Computed values

Formula  Symmetry  Case  Method  Remark  Result
*NHN → *NH + *N over Ru(0001)  -  -  RPBE//rev-vdW-DF2  not checked against measurements  reaction energy for separately adsorbed reactants and products -2.11 eV
one In atom filling a single W vacancy 3.1 Å beneath the Si-terminated (112) facet of tetragonal-phase WSi₂  -  -  r2SCAN+rVV10 on rescaled rev-vdW-DF2 geometries  the same calculation in rev-vdW-DF2 missed its lab check on pure metals; metastable, as a structure with a displaced host atom lies lower  substitution energy of In for W (In referenced to gas-phase InH₃ minus 3/2 H₂, W to solid W) 1.78 eV; energy of segregation from the corresponding site 5.1 Å deep to this site (negative if favorable) -0.55 eV
a-InGaZnO₄ cooled at a rate of 3 × 10¹² K/s  -  O atom (bonded to 2 In, 1 Ga and 1 Zn at 1.85 to 2.31 Å), quenched, defect-free, sample ID 4  HSE06 on r2SCAN geometries  such values missed their lab check; a learned potential made the glass  ¹⁷O quadrupole coupling constant (C_Q) 2.69 MHz
otherwise H-passivated 4H-SiC(0001)  -  reaction C2H5* → H* + C2H4(g) (β-hydride elimination; the group's β H atom goes to the Si atom that bore the alkyl) at two neighbouring top atoms (Si-C2H5 and Si-H), 0.98 nm² supercell  r2SCAN+rVV10  -  ZPE correction to E_a -0.14 eV; zero-point correction to ΔE_rxn, to the separated products -0.18 eV
the reaction Co(EtCp)* → Co(cyclo[C(CHCH3)CHCHCHCH])* + H* on Si-terminated CoSi2(111)  -  -  rev-vdW-DF2  this method puts whole depositions too far uphill  reaction energy for separately adsorbed reactants and products 0.11 eV
Rh(111) (clean surface)  -  surface Rh atom (bonded to 9 Rh, and to Cl and Al of the adsorbate; 0.1 Å above the adsorbate-free surface's top heavy atom) beside intact adsorbed AlMeCl2, θ = 1.01 nm⁻²  RPBE ΔSCF on r2SCAN+rVV10 geometries  its lab check passed, but had no case like this  rhodium 3d5/2 electron binding energy below the Fermi level after calibration against a single experimental peak 306.97 eV; E_B(Rh 3d5/2) − E_B(substrate Rh 3d5/2) -0.25 eV
C₂H₄ adsorbed on bare α-quartz SiO₂(0001) with siloxane-bridge termination  -  0.70 intact molecules per nm²  r2SCAN+rVV10  -  shortest nonbonded H···O distance between adsorbate H and surface O 2.77 Å; maximum adsorption-induced C–H bond length change 0.001 Å; largest adsorption-induced change in C-C bond length 0.000 Å
MoF* + H* → Mo* + HF* on an Si-terminated Mo₅Si₃(110) slab  -  -  r2SCAN+rVV10//rev-vdW-DF2  this method puts whole depositions too far uphill  reaction energy for separately adsorbed reactants and products 2.49 eV
the reaction Mo(cyclo[CCHCHCHCH])(Cp)* → Mo(Cp)* + cyclo[CCHCHCHCH]* on Mo(111)  -  -  RPBE//rev-vdW-DF2  this method puts whole depositions too far uphill  reaction energy for separately adsorbed reactants and products -0.93 eV
monoclinic hafnia  P2₁/c  Te_O center, at the O site with 3 Hf neighbors (average distance 2.08 Å), spin moment 1 μB in the +1 charge state and 0 μB in the 0 charge state  HISS  it has rearranged away from the named sites; one charge is never the lowest (negative U); such values missed their lab check  full width at half maximum of the emission band at 0 K for electron capture at charge +1 0.51 eV
the gas-phase reaction Ba(Me-amd)2 + H2O → Ba(OH)(Me-amd) + HMe-amd  -  Me-amd: N,N'-dimethylacetamidinato  ωB97M(2)//PBE0-D3(BJ)  not checked against measurements  heat of reaction at 298 K (ΔH, negative if exothermic) 14.1 kJ mol⁻¹
indium(III) phosphide  -  V_In–Si_In, charge -2, Cs symmetry, local vibrational mode: the 2nd highest of 6 found about its light atoms  DFT (r2SCAN)  further local modes may be missing  harmonic wavenumber 393 cm⁻¹; harmonic wavenumber for a supercell of 64 lattice sites with single-k-point sampling 396 cm⁻¹; harmonic LVM frequency ω with ³⁰Si instead of ²⁸Si as the defect Si atom 385 cm⁻¹
product complex of the gas-phase reaction Zr(N(CH3)2)4 + Si(NH2)4 → Zr(NHSi(NH2)3)(N(CH3)2)3 + HN(CH3)2  -  singlet; second reactant: a molecular model of an amino group; surface modeled: silicon nitride  r2SCAN-D4//ωB97X-D3(BJ)  not checked against measurements  enthalpy minus the summed enthalpies of the isolated reactants, all at 298 K -85.9 kJ mol⁻¹
anatase TiO2 with 1 Nd for Ti and 1 F for O in 8 formula units  -  lowest arrangement found, stress-free, space group Cm, the ideal anatase cell's axes a ≤ b  DFT (PBEsol)  the same calculation in PBEsol on the r2SCAN+rVV10 structure missed its lab check  optical dielectric constant along the a axis 5.71; ε_∞ along b 6.26; high-frequency dielectric constant along c 5.70
the gas-phase dissociative electron attachment e⁻ + SnHI3 → SnI3⁻ + H  -  -  ωB97M-V//ωB97X-D3(BJ)  not checked against measurements  0 K thermochemical threshold energy -1.22 eV
Sn₂GaNb₅  I4/mcm  geometry optimized at the r²SCAN level  DFT (r2SCAN)  -  specific Sharvin conductance, (001) plane 0.410 ×10¹⁵ S/m²; specific Sharvin conductance, (100) plane 0.285 ×10¹⁵ S/m²; specific Sharvin conductance, (110) plane 0.287 ×10¹⁵ S/m²; specific Sharvin conductance, (101) plane 0.404 ×10¹⁵ S/m²; specific Sharvin conductance, (111) plane 0.392 ×10¹⁵ S/m²